DFT results

Si dangling bond with three Si back-bonds near the SiO2/Si0.75Ge0.25(001) interface, the Si0.75Ge0.25 strained to Si, located in Si0.75Ge0.25, interface 2 at a distance of 0.8 Å; HISS (remark: one site in one model; the same calculation in HSE06 failed its lab check on Si and SiC); thermodynamic charge-state transition energy (0/-1) from the valence band top of Si0.75Ge0.25 1.00 eV
a Ge vacancy near the interface of pseudomorphic Si0.75Ge0.25 on Si(001), 4.9 Å into the Si0.75Ge0.25 from interface 1, at a site bonded to 1 Ge + 3 Si; HSE06 (remark: one site in one model; one charge is only metastable; this method missed its lab check); thermodynamic charge-state transition energy (+2/+1) from the valence band top of Si0.75Ge0.25 -0.22 eV; thermodynamic transition level (+2/+1), energy below the conduction band edge of Si0.75Ge0.25 1.13 eV; energy of the +2/+1 charge transition level above the valence-band maximum of silicon 0.04 eV; energy from the +2/+1 defect level up to the conduction band minimum of silicon 1.08 eV; thermodynamic charge-state transition energy (+1/0) from the valence band top of Si0.75Ge0.25 -0.16 eV; thermodynamic transition level (+1/0), energy below the conduction band edge of Si0.75Ge0.25 1.07 eV
Si dangling bond (backed by one Ge, one O and one Si) with added O near the interface of HfO2/SiO2 on Si0.75Ge0.25(001) strained to Si, 0.6 Å into Si0.75Ge0.25 from interface 1 (top (001) face of Si0.75Ge0.25, in contact with SiO2); r²SCAN (remark: one site in one model; a metastable level in HSE06; a lower structure may be missing; the passivant also bonds to other atoms; the defect moves or rebonds away from this site; the same calculation in HSE06 missed its lab check); thermodynamic charge-state transition energy (+1/0) from the valence band top of Si0.75Ge0.25 0.54 eV